{"formula": "*SiBr₂CH₃ → *CH₃ + *SiBr₂ on the Si-terminated (110) facet of Mo₃Si", "xc": "harmonic transition-state theory on RPBE//rev-vdW-DF2", "log10 of the forward rate constant in s⁻¹ at 200 °C": 0.0, "log10 of the forward rate constant in s⁻¹ at 300 °C": 2.2, "log10 of the forward rate constant in s⁻¹ at 400 °C": 3.7, "log10(k_rev/s⁻¹) at 300 °C, per site at unit coverages": 3.6}
{"formula": "elementary step WCl₅* + * → WCl₄* + Cl* on tetragonal WSi₂(112) with Si termination", "xc": "harmonic transition-state theory on RPBE//rev-vdW-DF2", "remark": "a reactant or product has no intact minimum; further bonds break past the saddle", "log10 of the forward rate constant in s⁻¹ at 200 °C": 13.0, "log10 of the forward rate constant in s⁻¹ at 300 °C": 13.1, "log10 of the forward rate constant in s⁻¹ at 400 °C": 13.1, "log10 of the reactive sticking probability at 300 °C": 0.0}
{"formula": "*MoO₂(HBr)(NH₂)Br → *MoO₂(NH₂)Br + *HBr on β-Mo₂N(001) (Mo/N-terminated)", "xc": "harmonic transition-state theory on rev-vdW-DF2", "remark": "this method missed its lab check on barriers; the barrier may be far too high, as the path may not begin at the reactant's lowest pose; no saddle, as the path falls straight to the products", "log10 of the forward rate constant in s⁻¹ at 200 °C": -17.6, "log10 of the forward rate constant in s⁻¹ at 300 °C": -12.4, "log10 of the forward rate constant in s⁻¹ at 400 °C": -8.8, "log10(k_rev/s⁻¹) at 300 °C, per site at unit coverages": -14.1}
{"formula": "the reaction Ti(N(CH3)2)(Cp)* → Ti(Cp)* + N(CH3)2* on Si/Ti-terminated C54-TiSi2(131) (axes a < b < c)", "xc": "harmonic transition-state theory on optB88-vdW//rev-vdW-DF2", "remark": "the same calculation in rev-vdW-DF2 missed its lab check on barriers", "log10 of the forward rate constant in s⁻¹ at 200 °C": -0.9, "log10 of the forward rate constant in s⁻¹ at 300 °C": 1.7, "log10 of the forward rate constant in s⁻¹ at 400 °C": 3.4, "log10(k_rev/s⁻¹) at 300 °C, per site at unit coverages": 7.5}
{"formula": "reaction MoF* + H* → Mo* + HF* on Mo(111)", "xc": "harmonic transition-state theory on optB88-vdW//rev-vdW-DF2", "remark": "the same calculation in rev-vdW-DF2 missed its lab check on barriers; the saddle is only one stage's, and another may be higher; DFT didn't follow the whole path", "log10 of the forward rate constant in s⁻¹ at 200 °C, per site at unit coverages": -8.8, "log10 of the forward rate constant in s⁻¹ at 300 °C, per site at unit coverages": -4.9, "log10 of the forward rate constant in s⁻¹ at 400 °C, per site at unit coverages": -2.1, "log10(k_rev/s⁻¹) at 300 °C, per site at unit coverages": 11.1}
{"formula": "reaction Ru(EtCp)(dmpd)* → Ru(EtCp)* + dmpd* on Ru(0001) precovered with 5.0 H per nm²", "case": "1.59 nm² cell, dmpd: 2,4-dimethylpentadienyl", "xc": "harmonic transition-state theory on r²SCAN+rVV10//rev-vdW-DF2", "remark": "the same calculation in rev-vdW-DF2 missed its lab check on clean surfaces' barriers; the search may have missed a lower arrangement of the layer; DFT didn't follow the whole path; may be too fast, as any rise to the separated fragments isn't counted", "log10 of the forward rate constant in s⁻¹ at 200 °C": 7.0, "log10 of the forward rate constant in s⁻¹ at 300 °C": 8.1, "log10 of the forward rate constant in s⁻¹ at 400 °C": 8.8}
{"formula": "bond-breaking step that turns adsorbed CH₂NH₂ into adsorbed CH₂NH plus hydrogen adatom on Al/Co-terminated CoAl(110)", "xc": "harmonic transition-state theory on RPBE//rev-vdW-DF2", "log10 of the forward rate constant in s⁻¹ at 200 °C": 4.6, "log10 of the forward rate constant in s⁻¹ at 300 °C": 6.1, "log10 of the forward rate constant in s⁻¹ at 400 °C": 7.2, "log10(k_rev/s⁻¹) at 300 °C, per site at unit coverages": -0.7}
{"formula": "reaction Rh(acac)(CO)2* → Rh(acac)(CO)* + CO* on Rh(111) precovered with 10.2 H per nm²", "case": "1.57 nm² cell, acac: acetylacetonate", "xc": "harmonic transition-state theory on rev-vdW-DF2", "remark": "this method missed its lab check on clean surfaces' barriers; may be too fast, as any rise to the separated fragments isn't counted", "log10 of the forward rate constant in s⁻¹ at 200 °C": 10.1, "log10 of the forward rate constant in s⁻¹ at 300 °C": 10.6, "log10 of the forward rate constant in s⁻¹ at 400 °C": 11.0, "log₁₀ of the reaction probability per gas-surface collision at 300 °C, without blocking by the layer": 0.0}
{"formula": "the reaction Ti(N(CH3)2)(Cp)* → Ti(N(CH3)2)* + (Cp)* on Al-terminated γ-TiAl(110)", "xc": "harmonic transition-state theory on optB88-vdW//rev-vdW-DF2", "remark": "the same calculation in rev-vdW-DF2 missed its lab check on barriers", "log10 of the forward rate constant in s⁻¹ at 200 °C": -7.1, "log10 of the forward rate constant in s⁻¹ at 300 °C": -3.5, "log10 of the forward rate constant in s⁻¹ at 400 °C": -0.9, "log10(k_rev/s⁻¹) at 300 °C, per site at unit coverages": 9.2}
{"formula": "surface reaction Al(CH₃)₂_ads → Al(CH₃)_ads + CH₃_ads at the Al/Rh-terminated (110) surface of RhAl", "xc": "harmonic transition-state theory on optB88-vdW//rev-vdW-DF2", "remark": "the same calculation in rev-vdW-DF2 missed its lab check on barriers", "log10 of the forward rate constant in s⁻¹ at 200 °C": 10.9, "log10 of the forward rate constant in s⁻¹ at 300 °C": 11.2, "log10 of the forward rate constant in s⁻¹ at 400 °C": 11.4, "log10(k_rev/s⁻¹) at 300 °C, per site at unit coverages": 8.8}
{"formula": "CH₂CNCH₂* dissociation into CH₂CN* and CH₂* on Cu(111)", "xc": "harmonic transition-state theory on r²SCAN+rVV10//rev-vdW-DF2", "remark": "the same calculation in rev-vdW-DF2 missed its lab check on barriers", "log10 of the forward rate constant in s⁻¹ at 200 °C": -0.2, "log10 of the forward rate constant in s⁻¹ at 300 °C": 2.4, "log10 of the forward rate constant in s⁻¹ at 400 °C": 4.2, "log10(k_rev/s⁻¹) at 300 °C, per site at unit coverages": 3.9}
{"formula": "elementary step SiH₄* + Cl* → SiH₃* + HCl* on W(110)", "xc": "harmonic transition-state theory on rev-vdW-DF2", "remark": "this method missed its lab check on barriers; only an estimate, as no saddle converged", "log10 of the forward rate constant in s⁻¹ at 200 °C, per site at unit coverages": -8.4, "log10 of the forward rate constant in s⁻¹ at 300 °C, per site at unit coverages": -4.4, "log10 of the forward rate constant in s⁻¹ at 400 °C, per site at unit coverages": -1.6, "log10(k_rev/s⁻¹) at 300 °C, per site at unit coverages": 11.7}
{"formula": "the reaction HF* → F* + H* on Si/Ti-terminated Ti5Si3(0001)", "xc": "harmonic transition-state theory on optB88-vdW//rev-vdW-DF2", "remark": "the same calculation in rev-vdW-DF2 missed its lab check on barriers; the program warned about an electronic state", "log10 of the forward rate constant in s⁻¹ at 200 °C": 13.0, "log10 of the forward rate constant in s⁻¹ at 300 °C": 13.1, "log10 of the forward rate constant in s⁻¹ at 400 °C": 13.1, "log10(k_rev/s⁻¹) at 300 °C, per site at unit coverages": -16.3, "log10 of the reactive sticking probability at 300 °C": 0.0}
{"formula": "the reaction MoF* + H* → Mo* + HF* on Si-terminated Mo5Si3(110)", "xc": "harmonic transition-state theory on optB88-vdW//rev-vdW-DF2", "remark": "the same calculation in rev-vdW-DF2 missed its lab check on barriers; the saddle is only one stage's, and another may be higher; DFT didn't follow the whole path; the saddle is mainly another motion than the bond's breaking", "log10 of the forward rate constant in s⁻¹ at 200 °C, per site at unit coverages": -11.5, "log10 of the forward rate constant in s⁻¹ at 300 °C, per site at unit coverages": -6.9, "log10 of the forward rate constant in s⁻¹ at 400 °C, per site at unit coverages": -3.6, "log10(k_rev/s⁻¹) at 300 °C, per site at unit coverages": 12.8}
{"formula": "SiHCl₃* -> SiHCl₂* + Cl* on δ-Ni₂Si(100) with Ni termination, in the b < a < c setting", "xc": "harmonic transition-state theory on optB88-vdW//rev-vdW-DF2", "remark": "the same calculation in rev-vdW-DF2 missed its lab check on barriers; it probably has a faster way to split", "log10 of the forward rate constant in s⁻¹ at 200 °C": 9.4, "log10 of the forward rate constant in s⁻¹ at 300 °C": 9.9, "log10 of the forward rate constant in s⁻¹ at 400 °C": 10.3, "log10(k_rev/s⁻¹) at 300 °C, per site at unit coverages": 5.6, "log10 of the reactive sticking probability at 300 °C": 0.0}
{"formula": "dissociation of adsorbed SiHCl₃ into adsorbed SiCl₃ and an adsorbed H atom on Si-terminated IrSi(011) (axes b < a < c)", "xc": "harmonic transition-state theory on rev-vdW-DF2", "remark": "this method missed its lab check on barriers", "log10 of the forward rate constant in s⁻¹ at 200 °C": 11.7, "log10 of the forward rate constant in s⁻¹ at 300 °C": 11.7, "log10 of the forward rate constant in s⁻¹ at 400 °C": 11.8, "log10(k_rev/s⁻¹) at 300 °C, per site at unit coverages": 0.0, "log10 of the reactive sticking probability at 300 °C": -0.5}
{"formula": "elementary step NbI₃* + * → NbI₂* + I* on NbSi₂(101̄2) with Si termination", "xc": "harmonic transition-state theory on RPBE//rev-vdW-DF2", "remark": "the surface itself rearranges", "log10 of the forward rate constant in s⁻¹ at 200 °C": 10.8, "log10 of the forward rate constant in s⁻¹ at 300 °C": 11.1, "log10 of the forward rate constant in s⁻¹ at 400 °C": 11.3, "log10(k_rev/s⁻¹) at 300 °C, per site at unit coverages": 11.7}
{"formula": "*CH₂NH → *CH₂ + *NH on the Al-terminated (110) facet of Al₃Ti", "xc": "harmonic transition-state theory on optB88-vdW//rev-vdW-DF2", "remark": "the same calculation in rev-vdW-DF2 missed its lab check on barriers", "log10 of the forward rate constant in s⁻¹ at 200 °C": 3.6, "log10 of the forward rate constant in s⁻¹ at 300 °C": 5.3, "log10 of the forward rate constant in s⁻¹ at 400 °C": 6.6, "log10(k_rev/s⁻¹) at 300 °C, per site at unit coverages": -6.1, "log10 of the reactive sticking probability at 300 °C": 0.0}
{"formula": "dissociation of adsorbed CH₂ into adsorbed CH and H on Co(0001)", "xc": "harmonic transition-state theory on RPBE//rev-vdW-DF2", "log10 of the forward rate constant in s⁻¹ at 200 °C": 11.0, "log10 of the forward rate constant in s⁻¹ at 300 °C": 11.4, "log10 of the forward rate constant in s⁻¹ at 400 °C": 11.6, "log10(k_rev/s⁻¹) at 300 °C, per site at unit coverages": 8.4}
{"formula": "elementary step SiHI* + * → SiH* + I* on tetragonal MoSi₂(112) with Si termination", "xc": "harmonic transition-state theory on rev-vdW-DF2", "remark": "this method missed its lab check on barriers; the surface itself rearranges", "log10 of the forward rate constant in s⁻¹ at 200 °C": 11.6, "log10 of the forward rate constant in s⁻¹ at 300 °C": 11.8, "log10 of the forward rate constant in s⁻¹ at 400 °C": 12.0, "log10(k_rev/s⁻¹) at 300 °C, per site at unit coverages": 8.7}
{"formula": "CH₂NC_ad → CHNC_ad + H_ad on the (010) facet of ScSi terminated by both Sc and Si (axis lengths c < a < b)", "xc": "harmonic transition-state theory on r²SCAN+rVV10//rev-vdW-DF2", "remark": "the same calculation in rev-vdW-DF2 missed its lab check on barriers", "log10 of the forward rate constant in s⁻¹ at 200 °C": 2.3, "log10 of the forward rate constant in s⁻¹ at 300 °C": 4.2, "log10 of the forward rate constant in s⁻¹ at 400 °C": 5.5}
{"formula": "reaction IrF* + H* → Ir* + HF* on Ir(111)", "xc": "harmonic transition-state theory on optB88-vdW//rev-vdW-DF2", "remark": "the same calculation in rev-vdW-DF2 missed its lab check on barriers; the saddle is only one stage's, and another may be higher; DFT didn't follow the whole path", "log10 of the forward rate constant in s⁻¹ at 200 °C, per site at unit coverages": -2.6, "log10 of the forward rate constant in s⁻¹ at 300 °C, per site at unit coverages": 0.1, "log10 of the forward rate constant in s⁻¹ at 400 °C, per site at unit coverages": 2.0, "log10(k_rev/s⁻¹) at 300 °C, per site at unit coverages": 11.6}
{"formula": "reaction AlH(N(CH3)2)2* → AlH(N(CH3)2)* + N(CH3)2* on Al-terminated Al3Ta(110)", "xc": "harmonic transition-state theory on optB88-vdW//rev-vdW-DF2", "remark": "the same calculation in rev-vdW-DF2 missed its lab check on barriers", "log10 of the forward rate constant in s⁻¹ at 200 °C": 2.3, "log10 of the forward rate constant in s⁻¹ at 300 °C": 4.2, "log10 of the forward rate constant in s⁻¹ at 400 °C": 5.6, "log10(k_rev/s⁻¹) at 300 °C, per site at unit coverages": 7.6, "log10 of the reactive sticking probability at 300 °C": 0.0}
{"formula": "elementary step CH₂C* + * → CHC* + H* on CoSi₂(111) with Si termination", "xc": "harmonic transition-state theory on optB88-vdW//rev-vdW-DF2", "remark": "the same calculation in rev-vdW-DF2 missed its lab check on barriers", "log10 of the forward rate constant in s⁻¹ at 200 °C": 0.4, "log10 of the forward rate constant in s⁻¹ at 300 °C": 2.4, "log10 of the forward rate constant in s⁻¹ at 400 °C": 3.8, "log10(k_rev/s⁻¹) at 300 °C, per site at unit coverages": 3.8}